| Crystal | Symmetry | System | Method | Remark | Result |
|---|---|---|---|---|---|
| aluminium nitride | - | Hf substitutional on Al complexed with a Hf substitutional on Al (HfAl–HfAl), charge 0, spin 1, about Cs symmetry, nucleus: N with 2 Al at 1.80 to 1.85 Å and 2 Hf at 2.06 Å, 2.06 Å from the atom with the most spin | DFT-HSE06 | the ground state is unsure | principal ¹⁴N hyperfine value (smallest in size) 0.50 MHz; principal ¹⁴N hyperfine value (middle in size) -1.69 MHz; principal ¹⁴N hyperfine value (largest in size) 2.80 MHz; core-polarization part of the isotropic ¹⁴N hyperfine coupling -1.48 MHz |
| h-BN | P63/mmc | Al on B's site next to O on N's site, at the measured lattice, charge 0, spin 1/2, about Cs symmetry, nucleus: O with 2 B at 1.43 Å and 1 Al at 1.88 Å, part of the defect, 3.26 Å from the atom with the most spin | DFT-HSE06 | - | isotropic ¹⁷O hyperfine coupling a -56.4 MHz; axial ¹⁷O hyperfine coupling b (A∥ = a + 2b) -6.84 MHz; quadrupole coupling eQVzz/h of ¹⁷O -5.32 MHz; field-gradient asymmetry η 0.52; net spin on the atom (in its Voronoi cell) 0.056 electrons; net s spin on the atom (in its PAW sphere) 0.006 electrons |
| bare Cu(111) slab | - | surface Cu atom (bonded to 9 Cu, and to B and Cl of the adsorbate; 0.1 Å above the adsorbate-free surface's top heavy atom) beside the adsorbed product of the step BCl3 → BCl2* + Cl*, adsorption density 1.14 nm⁻² | r2SCAN ΔSCF on r2SCAN+rVV10 geometries | its lab check passed, but had no case like this; the product may have lower forms | core-level Cu 2p3/2 binding energy (from the Fermi level, calibrated to one measured line) 932.69 eV; core-level Cu 2p3/2 binding-energy shift (relative to the substrate's own line) -0.11 eV; initial-state part of the Cu 2p3/2 shift (relative to the substrate's own line) -0.14 eV; final-state (screening) part of the Cu 2p3/2 shift (relative to the substrate's own line) 0.03 eV |
| W(110) with an adatom | - | reaction W(CO)* + CO(g) → W(CO)2* at the added W atom (originally bonded to 4 W), 1.77 nm² cell | r2SCAN+rVV10 | not checked against measurements; a state may be metastable | reaction energy of the ligand's uptake -2.68 eV |
| reaction Ir(C2H4)2(acac)* → Ir(CH3C(O)CC(CH3)O)(C2H4)2* + H* on Ir(211) precovered with 2.2 Si per nm² | - | 1.82 nm² cell, acac: acetylacetonate | harmonic transition-state theory on optB88-vdW//rev-vdW-DF2 | the same calculation in rev-vdW-DF2 missed its lab check on clean surfaces' barriers; an adsorbed state may be short-lived; may be too fast, as any rise to the separated fragments isn't counted | log10 of the forward rate constant in s⁻¹ (200 °C) 6.0; log10 of the forward rate constant in s⁻¹ (300 °C) 7.2; log10 of the forward rate constant in s⁻¹ (400 °C) 8.1 |
| amorphous phase of In-Ga-Zn-O with 10:1:1 cation stoichiometry | - | O atom (bonded to 2 In and 1 Ga; 3.97 Å from the defect) at interstitial H (charge -1; as H on metal; nearest metals In at 1.9 Å, In at 2.0 Å, Zn at 2.5 Å, In at 3.0 Å and In at 3.6 Å) | DFT-r2SCAN | such values missed their lab check; a learned potential made the glass; usually not the lowest form at this charge | quadrupole coupling C_Q of ¹⁷O 5.46 MHz; field-gradient asymmetry η 0.24 |
| diamond cubic Si | Fd-3m | Bi on Si's site next to interstitial C, net spin 0 μB at charge +1 and 1 μB at charge 0, in a metastable form at charge 0 | DFT-r2SCAN | this method missed its lab check | transition level above valence band (+1/0) 0.36 eV; transition level below conduction band (+1/0) 0.41 eV |
| cassiterite (stannic oxide) | - | N substitutional on O complexed with a Ta substitutional on Sn (NO–TaSn), ground-state configuration in each charge state | DFT-HSE06 | not checked against measurements | relaxation volume (charge 0) -0.1 Å³; slope of the formation energy with tensile biaxial strain in the (001) plane (charge 0) -8 meV/%; slope of the formation energy with tensile strain under uniaxial stress along [100] (charge 0) -2 meV/% |